Re (space group P63/mmc), K on Re's site / r2SCAN meta-GGA / partial charge on potassium from Bader analysis 0.47 e / K magnetic moment 0 μ_B / defect relaxation volume 8.4 Å3 / minimum K-Re distance 2.86 angstrom
NbC (space group Fm-3m), K migration by the vacancy mechanism, on Nb's site, paired with a vacancy of Nb / r2SCAN meta-GGA / q_Bader(K) at the transition state 0.59 e / m_K at the TS 0 μ_B / V_rel (saddle point) 7.5 Å3 / minimum K-C distance at the transition state 2.44 angstrom / minimum K-Nb distance at the transition state 2.85 angstrom
Ti2AlC (titanium aluminum carbide) (space group P63/mmc, No. 194), vacancy-assisted K migration, replacing aluminum, with an aluminum-site vacancy as its partner / r2SCAN meta-GGA (remark: a structure wasn't relaxed in its final electronic state) / q_Bader(K) at the transition state 0.45 e / m_K at the TS 0 μ_B / V_rel (saddle point) 13.7 Å3 / minimum K-Ti distance at the transition state 2.86 angstrom / minimum K-Al distance at the transition state 3.19 angstrom
K interstitial in a-Ni50Ta50, initially placed in the largest voids and relaxed, averaged over sites / r2SCAN meta-GGA (remark: a learned potential made the glass) / net atomic charge of K at its resting site from Bader analysis 0.47 e / volume enclosed by the zero-flux surfaces around K at its equilibrium site 13.4 Å3 / atomic magnetic moment of K at a local energy minimum 0 μ_B / d_min(K–X) at rest, X = any neighbouring atom 2.54 angstrom
K interstitial in a-SnO2, net charge +1, mean of the cells / r2SCAN meta-GGA (remark: a learned potential made the glass) / Bader charge on the potassium (K) atom before migration 0.82 e / M_tot at the migration IS 0.0 μ_B / first-neighbor distance of K at the starting point of the migration path 2.48 angstrom / distortion energy of the amorphous matrix in the initial state of migration 1.19 eV